Simulation summary

HSE06 on r²SCAN+rVV10 geometries run on Pca2_1 HfO₂ (011) slab in vacuum (8 cation layers), polarization along c, 2 OH⁻ adsorbed on the positive surface and 2 H⁺ on the negative surface per 37 Å² cell (remark: not checked against measurements; includes the effect of the field from its faces' net charge; it may have no barrier to the lower form; only metastable) finished: surface excess energy per unit area relative to the parent crystal and gaseous H₂O at 0 K, averaged over both sides = 1.128 J/m², energy with respect to the bulk monoclinic (P21/c) phase and isolated H₂O at 0 K = 399.3 meV per cation